DFT results

Q: What does r²SCAN give for tetragonal Ni₂Cu₈Al [I4/mmm]?
A: The bulk modulus is 169 GPa.

Q: What does r2SCAN+rVV10 give for orthorhombic Sr₂PtAs₂ [Cmc2₁]?
A: The bulk modulus is 64 GPa.